{"formula": "bare Mo(110) slab", "case": "tricarbonyl(2,3-dimethylbutadiene)ruthenium adsorbed, 1.12 nm² cell", "xc": "transition-state theory on rev-vdW-DF2//r²SCAN+rVV10", "remark": "this method missed its lab check on desorption", "Arrhenius activation energy of molecular desorption (250 °C) [eV]": 5.10, "log10 of the rate constant of molecular desorption in s⁻¹ (150 °C)": -39.2, "log10 of the rate constant of molecular desorption in s⁻¹ (250 °C)": -27.6, "log10 of the rate constant of molecular desorption in s⁻¹ (350 °C)": -19.7, "log10 of the rate constant of molecular desorption in s⁻¹ (450 °C)": -14.1}
{"formula": "amorphous HfO2 with 6.7 OH per nm²", "case": "HfCl4 adsorbed on a full inhibitor layer of hexanethiol (bound by HexSH + OH* → C6H13S* + H2O; 4.2 per nm²), less one molecule per cell,, 1.19 nm² cell", "xc": "transition-state theory on rev-vdW-DF2//r²SCAN+rVV10", "remark": "not checked against measurements; one patch of a glass that a learned potential made; with estimated vibrations", "Arrhenius activation energy of molecular desorption (250 °C) [eV]": 1.41, "log10 of the rate constant of molecular desorption in s⁻¹ (150 °C)": 1.0, "log10 of the rate constant of molecular desorption in s⁻¹ (250 °C)": 4.2, "log10 of the rate constant of molecular desorption in s⁻¹ (350 °C)": 6.4}
{"formula": "amorphous SiO2 with 4.1 OH per nm²", "case": "MoO2Cl2 adsorbed on a full inhibitor layer of 1,2,4-triazole (bound by triazole + OH* → C2H2N3* + H2O; 3.4 per nm²), less one molecule per cell,, 1.45 nm² cell", "xc": "transition-state theory on rev-vdW-DF2//r²SCAN+rVV10", "remark": "not checked against measurements; one patch of a glass that a learned potential made; the slab has a lower form; with estimated vibrations", "Arrhenius activation energy of molecular desorption (400 °C) [eV]": 0.91, "log10 of the rate constant of molecular desorption in s⁻¹ (250 °C)": 8.8, "log10 of the rate constant of molecular desorption in s⁻¹ (400 °C)": 10.7, "log10 of the rate constant of molecular desorption in s⁻¹ (550 °C)": 11.9}
{"formula": "amorphous MoO3 with 4.1 OH per nm² (a model of molybdenum's native oxide)", "case": "dichlorobis(cyclopentadienyl)hafnium adsorbed, 1.46 nm² cell", "xc": "transition-state theory on r²SCAN+rVV10", "remark": "not checked against measurements; one patch of a glass that a learned potential made", "Arrhenius activation energy of molecular desorption (250 °C) [eV]": 0.94, "log10 of the prefactor of molecular desorption in s⁻¹ (250 °C)": 18.4, "log10 of the rate constant of molecular desorption in s⁻¹ (150 °C)": 7.2, "log10 of the rate constant of molecular desorption in s⁻¹ (250 °C)": 9.3, "log10 of the rate constant of molecular desorption in s⁻¹ (350 °C)": 10.8, "log10 of the rate constant of molecular desorption in s⁻¹ (450 °C)": 11.8}
{"formula": "amorphous Al2O3 with 7.2 OH per nm²", "case": "WCl5 adsorbed on a full inhibitor layer of (dimethylamino)trimethylsilane (bound by SiMe3(NMe2) + H* → SiC3H9* + C2H7N; 2.7 per nm²), less one molecule per cell,, 1.11 nm² cell", "xc": "transition-state theory on HSE06-D3(BJ)//r²SCAN+rVV10", "remark": "not checked against measurements; one patch of a glass that a learned potential made; the slab has a lower form; with estimated vibrations", "Arrhenius activation energy of molecular desorption (400 °C) [eV]": 1.60, "log10 of the rate constant of molecular desorption in s⁻¹ (250 °C)": 2.7, "log10 of the rate constant of molecular desorption in s⁻¹ (400 °C)": 6.1, "log10 of the rate constant of molecular desorption in s⁻¹ (550 °C)": 8.3}
{"formula": "non-crystalline Si₃N₄ with 4.3 surface NH₂ and 4.3 surface NH per square nanometer", "case": "RuO4 adsorbed on a full inhibitor layer of 1,2,4-triazole (bound by triazole + NH2* → C2H2N3* + NH3; 3.4 per nm²), less one molecule per cell,, 1.16 nm² cell", "xc": "transition-state theory on optB88-vdW//r²SCAN+rVV10", "remark": "not checked against measurements; one patch of a glass that a learned potential made; the slab has a lower form; with estimated vibrations", "Arrhenius activation energy of molecular desorption (250 °C) [eV]": 0.59, "log10 of the rate constant of molecular desorption in s⁻¹ (150 °C)": 8.3, "log10 of the rate constant of molecular desorption in s⁻¹ (250 °C)": 9.7, "log10 of the rate constant of molecular desorption in s⁻¹ (350 °C)": 10.6}
{"formula": "AlN(0001) surface (3/4 ML NH₂ + 1/4 ML NH₃ atop Al) bearing N-MoO₂Cl* formed from N-H* and MoO₂Cl₂ with release of HCl", "case": "H2 adsorbed, 1.00 nm² cell", "xc": "transition-state theory on HSE06-D3(BJ)//r²SCAN+rVV10", "remark": "not checked against measurements; the polar slab has an unscreened field; the precursor's own reaction is doubtful; the reference surface relaxed to a lower form", "Arrhenius activation energy of molecular desorption (250 °C) [eV]": 0.02, "log10 of the rate constant of molecular desorption in s⁻¹ (150 °C)": 12.4, "log10 of the rate constant of molecular desorption in s⁻¹ (250 °C)": 12.4, "log10 of the rate constant of molecular desorption in s⁻¹ (350 °C)": 12.4, "log10 of the rate constant of molecular desorption in s⁻¹ (450 °C)": 12.4}
{"formula": "bare Cu(111) slab", "case": "HfCl4 adsorbed on a full inhibitor layer of acetylacetone (enol) (bound by Hacac → C5H7O2* + ½ H2; 2.7 per nm²), less one molecule per cell,, 1.48 nm² cell", "xc": "transition-state theory on optB88-vdW//r²SCAN+rVV10", "remark": "not checked against measurements; its electronic state is in doubt; the inhibitors move aside, over an unknown barrier; with estimated vibrations", "Arrhenius activation energy of molecular desorption (250 °C) [eV]": 1.94, "log10 of the rate constant of molecular desorption in s⁻¹ (150 °C)": -6.2, "log10 of the rate constant of molecular desorption in s⁻¹ (250 °C)": -1.8, "log10 of the rate constant of molecular desorption in s⁻¹ (350 °C)": 1.2}
{"formula": "bare Pt(111) slab", "case": "MoCl5 adsorbed on a full inhibitor layer of (dimethylamino)trimethylsilane (bound by SiMe3(NMe2) → SiC5H14N* + ½ H2; 1.8 per nm²), less one molecule per cell,, 1.67 nm² cell", "xc": "transition-state theory on rev-vdW-DF2//r²SCAN+rVV10", "remark": "not checked against measurements; its electronic state is in doubt; with estimated vibrations", "Arrhenius activation energy of molecular desorption (400 °C) [eV]": 2.93, "log10 of the rate constant of molecular desorption in s⁻¹ (250 °C)": -10.1, "log10 of the rate constant of molecular desorption in s⁻¹ (400 °C)": -3.8, "log10 of the rate constant of molecular desorption in s⁻¹ (550 °C)": 0.2}
{"formula": "bare TiN(100) surface", "case": "benzoic acid adsorbed, 1.16 nm² cell", "xc": "transition-state theory on r²SCAN+rVV10", "remark": "not checked against measurements", "Arrhenius activation energy of molecular desorption (250 °C) [eV]": 1.85, "log10 of the prefactor of molecular desorption in s⁻¹ (250 °C)": 18.6, "log10 of the rate constant of molecular desorption in s⁻¹ (150 °C)": -3.4, "log10 of the rate constant of molecular desorption in s⁻¹ (250 °C)": 0.8, "log10 of the rate constant of molecular desorption in s⁻¹ (350 °C)": 3.7, "log10 of the rate constant of molecular desorption in s⁻¹ (450 °C)": 5.7}
{"formula": "bare Ru(0001)", "case": "(cyclopentadienyl)tris(dimethylamido)hafnium adsorbed on a full inhibitor layer of isopropanol (bound by iPrOH → C3H7O* + ½ H2; 3.8 per nm²), less one molecule per cell,, 1.57 nm² cell", "xc": "transition-state theory on r²SCAN+rVV10", "remark": "not checked against measurements; with estimated vibrations", "Arrhenius activation energy of molecular desorption (250 °C) [eV]": 1.57, "log10 of the prefactor of molecular desorption in s⁻¹ (250 °C)": 23.9, "log10 of the rate constant of molecular desorption in s⁻¹ (150 °C)": 5.1, "log10 of the rate constant of molecular desorption in s⁻¹ (250 °C)": 8.7, "log10 of the rate constant of molecular desorption in s⁻¹ (350 °C)": 11.1}
{"formula": "bare W(110) slab", "case": "HfCl4 adsorbed on a full inhibitor layer of hexafluoroacetylacetone (enol) (bound by Hhfac → C5HO2F6* + ½ H2; 2.0 per nm²), less one molecule per cell,, 1.48 nm² cell", "xc": "transition-state theory on r²SCAN+rVV10", "remark": "not checked against measurements; with estimated vibrations", "Arrhenius activation energy of molecular desorption (250 °C) [eV]": 2.43, "log10 of the prefactor of molecular desorption in s⁻¹ (250 °C)": 18.3, "log10 of the rate constant of molecular desorption in s⁻¹ (150 °C)": -10.6, "log10 of the rate constant of molecular desorption in s⁻¹ (250 °C)": -5.1, "log10 of the rate constant of molecular desorption in s⁻¹ (350 °C)": -1.3}
{"formula": "bare RuO₂(110) surface", "case": "H2 adsorbed, 1.18 nm² cell", "xc": "transition-state theory on optB88-vdW//r²SCAN+rVV10", "remark": "not checked against measurements; its electronic state is in doubt; r2SCAN+rVV10's magnetism here may be an artefact", "Arrhenius activation energy of molecular desorption (250 °C) [eV]": 0.37, "log10 of the rate constant of molecular desorption in s⁻¹ (150 °C)": 10.6, "log10 of the rate constant of molecular desorption in s⁻¹ (250 °C)": 11.5, "log10 of the rate constant of molecular desorption in s⁻¹ (350 °C)": 12.0, "log10 of the rate constant of molecular desorption in s⁻¹ (450 °C)": 12.4}
{"formula": "a-TiO₂ (4.1 OH/nm²)", "case": "MoO2Cl2 adsorbed on a full inhibitor layer of ethanol (bound by EtOH + OH* → C2H5O* + H2O; 4.1 per nm²), 1.46 nm² cell", "xc": "transition-state theory on rev-vdW-DF2//r²SCAN+rVV10", "remark": "not checked against measurements; one patch of a glass that a learned potential made; with estimated vibrations", "Arrhenius activation energy of molecular desorption (400 °C) [eV]": 0.85, "log10 of the rate constant of molecular desorption in s⁻¹ (250 °C)": 9.7, "log10 of the rate constant of molecular desorption in s⁻¹ (400 °C)": 11.5, "log10 of the rate constant of molecular desorption in s⁻¹ (550 °C)": 12.7}
{"formula": "(OH + H)/Si(100)-(2×1) (1 OH and 1 H per dimer, all OH on the same side of the row)", "case": "(dimethylamino)trimethylsilane adsorbed, 1.18 nm² cell", "xc": "transition-state theory on optB88-vdW//r²SCAN+rVV10", "remark": "not checked against measurements", "Arrhenius activation energy of molecular desorption (250 °C) [eV]": 0.87, "log10 of the rate constant of molecular desorption in s⁻¹ (150 °C)": 7.5, "log10 of the rate constant of molecular desorption in s⁻¹ (250 °C)": 9.5, "log10 of the rate constant of molecular desorption in s⁻¹ (350 °C)": 10.8, "log10 of the rate constant of molecular desorption in s⁻¹ (450 °C)": 11.8}
{"formula": "hydroxylated monoclinic ZrO2(-111), with 4.5 bridging OH per nm²", "case": "HfCl4 adsorbed on a full inhibitor layer of ethanol (bound by EtOH + OH* → C2H5O* + H2O; 4.5 per nm²), less one molecule per cell,, 1.33 nm² cell", "xc": "transition-state theory on r²SCAN+rVV10", "remark": "not checked against measurements; with estimated vibrations", "Arrhenius activation energy of molecular desorption (250 °C) [eV]": 2.84, "log10 of the prefactor of molecular desorption in s⁻¹ (250 °C)": 17.3, "log10 of the rate constant of molecular desorption in s⁻¹ (150 °C)": -16.6, "log10 of the rate constant of molecular desorption in s⁻¹ (250 °C)": -10.1, "log10 of the rate constant of molecular desorption in s⁻¹ (350 °C)": -5.7}
{"formula": "clean TiSi₂(001) with the C54 structure", "case": "MoO2Cl2 adsorbed on a full inhibitor layer of trimethoxy(propyl)silane (bound by Si(nPr)(OMe)3 → SiC5H13O2* + CH3O*; 1.3 per nm²), 1.57 nm² cell", "xc": "transition-state theory on rev-vdW-DF2//r²SCAN+rVV10", "remark": "not checked against measurements; the slab has a lower form; with estimated vibrations", "Arrhenius activation energy of molecular desorption (400 °C) [eV]": 4.29, "log10 of the rate constant of molecular desorption in s⁻¹ (250 °C)": -22.1, "log10 of the rate constant of molecular desorption in s⁻¹ (400 °C)": -12.9, "log10 of the rate constant of molecular desorption in s⁻¹ (550 °C)": -7.0}
{"formula": "a-Si₂N₂O surface with 1.7 NH₂ nm⁻², 3.4 OH nm⁻² and 3.4 NH nm⁻²", "case": "BCl3 adsorbed, 1.18 nm² cell", "xc": "transition-state theory on HSE06-D3(BJ)//r²SCAN+rVV10", "remark": "not checked against measurements; includes a surface proton's move; one patch of a glass that a learned potential made; the slab has a lower form", "Arrhenius activation energy of molecular desorption (250 °C) [eV]": 1.57, "log10 of the rate constant of molecular desorption in s⁻¹ (150 °C)": -0.9, "log10 of the rate constant of molecular desorption in s⁻¹ (250 °C)": 2.7, "log10 of the rate constant of molecular desorption in s⁻¹ (350 °C)": 5.1, "log10 of the rate constant of molecular desorption in s⁻¹ (450 °C)": 6.9}
{"formula": "a-Ta₂O₅ (4.7 OH/nm²)", "case": "dicarbonyl(cyclopentadienyl)(ethyl)ruthenium adsorbed, 1.27 nm² cell", "xc": "transition-state theory on ωB97M-V//r²SCAN+rVV10", "remark": "not checked against measurements; one patch of a glass that a learned potential made; the slab has a lower form", "Arrhenius activation energy of molecular desorption (250 °C) [eV]": 1.09, "log10 of the rate constant of molecular desorption in s⁻¹ (150 °C)": 5.4, "log10 of the rate constant of molecular desorption in s⁻¹ (250 °C)": 7.9, "log10 of the rate constant of molecular desorption in s⁻¹ (350 °C)": 9.5, "log10 of the rate constant of molecular desorption in s⁻¹ (450 °C)": 10.7}
{"formula": "bare Co(0001)", "case": "MoCl5 adsorbed on a full inhibitor layer of (dimethylamino)trimethylsilane (bound by SiMe3(NMe2) → SiC5H14N* + ½ H2; 2.0 per nm²), less one molecule per cell,, 1.47 nm² cell", "xc": "transition-state theory on r²SCAN+rVV10", "remark": "not checked against measurements; with estimated vibrations", "Arrhenius activation energy of molecular desorption (400 °C) [eV]": 5.11, "log10 of the prefactor of molecular desorption in s⁻¹ (400 °C)": 17.9, "log10 of the rate constant of molecular desorption in s⁻¹ (250 °C)": -31.4, "log10 of the rate constant of molecular desorption in s⁻¹ (400 °C)": -20.4, "log10 of the rate constant of molecular desorption in s⁻¹ (550 °C)": -13.4}